DFT results

InGaAlB2Sb5 (Cm)
functional: r2SCAN
mixing energy relative to InGaAl3Sb5 and InGaB3Sb5 in the Cm structure: 43.99 meV per atom

silver gold indium telluride AgAuIn2Te8 (No. 2)
functional: MACE-MPA-0 (machine-learned potential)
G_H: 11.04 GPa
aggregate Young's modulus Y (VRH): 29.23 GPa
ω_max(Γ) of the simulation cell: 159.0 cm⁻¹
Voigt-Reuss-Hill Poisson ratio ν_VRH: 0.324
longitudinal wave velocity of the polycrystalline aggregate: 2.464 km s⁻¹
polycrystalline transverse sound velocity: 1.258 km s⁻¹

intermetallic Ta3W2Mo (No. 65), (010) slab, 20.3-Å-thick slab
functional: r2SCAN
average distance from each atom to its closest neighbor: 2.762 Å
geometric slab thickness excluding atomic radii: 18.15 Å
shortest interatomic contact: 2.724 Å

Ga4NPAs2 (No. 121), (100) slab, 5.3-Å-thick slab
functional: AM05
ionization energy: 4.72 eV